DFT results

C₄H₁₅B₁₁Br₆Sn (space group P1̄, no. 2); HSE06+D3; calculated band-gap energy: 4.9 eV
MnPd5 (space group Amm2); hybrid DFT (HSE06); total magnetic moment per atom: 0.1 μB per atom
CrZr₂NbN₄ (space group I4̄m2, no. 119), magnetic moments reversed on every other (110) plane; OFR2; total magnetic moment per atom: 0.0 μB per atom
C₆H₁₈BGaO (space group P2₁/c, no. 14), under 0.5 GPa; r2SCAN+D3(BJ)-ATM; electron effective mass m*: 0.88 m₀